Cl-for-Si substitutional defect at the coincidence heterointerface between C54 TiSi$_{2}$(001) and bcc Ta(110), one solute atom per 1.18 nm², matched at 6:15 surface cells, rotated by 10.7°, Ta strained by 1.6% and 0.2%, with a the shortest axis and c the longest by GGA-PBEsol (remark: not checked against measurements; an idealized interface, with no sites tried inside the Ta) -> segregation energy at the most stable site, relative to a substitutional site in bulk TiSi$_{2}$ (negative = favorable segregation) -0.84 eV
TiSi$_{2}$ (Strukturbericht C54), (113) twin boundary, Co on Si site, substituting on the most compressed Si site, one solute atom per 0.72 nm², with a the shortest axis and c the longest by r²SCAN (remark: not checked against measurements) -> energy change on moving the solute from a substitutional site in bulk TiSi$_{2}$ to the segregation site -1.22 eV